Q: What does MACE-MPA-0 (machine-learned potential) give for 4H-silicon carbide ([1-100] axis strained uniaxially by +0.8%)?
A: The frequency of the lowest Γ-point optical mode (negative values denote imaginary frequencies) is 186.1 1/cm.

Task: estimate the MACE-MPA-0 (machine-learned potential) result for rhombohedral LaYAl2O6 in R32, #155.
Answer: frequency of the lowest Γ-point optical mode (negative values denote imaginary frequencies) -76.38 1/cm

Task: estimate the Buckingham (force field) result for anatase titanium dioxide in I41/amd, #141 (ε = +2.4% along [001], all other strain components zero).
Answer: frequency of the lowest Γ-point optical mode (negative values denote imaginary frequencies) 221.7 1/cm

Q: What does PET-OMat-S (machine-learned potential) give for monoclinic YScB2N4 in P2/m, #10?
A: The frequency of the lowest Γ-point optical mode (negative values denote imaginary frequencies) is -554.0 1/cm.

Task: estimate the SevenNet-l3i5 (machine-learned potential) result for Ru2Cu3Al5 in P4/mmm.
Answer: frequency of the lowest Γ-point optical mode (negative values denote imaginary frequencies) 59.54 1/cm

Task: estimate the r2SCAN meta-GGA result for a free-standing 2D crystal of MoSSe.
Answer: frequency of the lowest Γ-point optical mode (negative values denote imaginary frequencies) 206.8 1/cm

Q: What does PET-MAD-S 1.6+D3(BJ) (machine-learned potential) give for InGaSe2 in R3m (+2% biaxial strain in the (0001) plane)?
A: The frequency of the lowest Γ-point optical mode (negative values denote imaginary frequencies) is 45.56 1/cm.

Q: What does r2SCAN meta-GGA give for rhombohedral Cd2Zn3S4Se in R3m, #160?
A: The frequency of the lowest Γ-point optical mode (negative values denote imaginary frequencies) is 32.64 1/cm, the mean electronic dielectric constant ε∞ is 5.650 and the polarization-averaged long-wavelength refractive index is 2.377.

Task: estimate the DFT (PBE) result for orthorhombic BaSrHf2O6 in Pmm2, #25.
Answer: frequency of the lowest Γ-point optical mode (negative values denote imaginary frequencies) 18.25 1/cm

Q: What does CHGNet 0.3.0 (machine-learned potential) give for NiGa2SnO6 in P-6m2?
A: The frequency of the lowest Γ-point optical mode (negative values denote imaginary frequencies) is -97.28 1/cm.

Task: estimate the MACE-MPA-0 (machine-learned potential) result for monoclinic Sc5InN6 in P2/m, #10 ([010] axis strained uniaxially by -1%).
Answer: frequency of the lowest Γ-point optical mode (negative values denote imaginary frequencies) 124.9 1/cm

Q: What does DFT (PBE) give for beta-germanium nitride in P63/m, #176 (+3% biaxial (0001) strain at constant perpendicular cell length)?
A: The frequency of the lowest Γ-point optical mode (negative values denote imaginary frequencies) is 106.1 1/cm.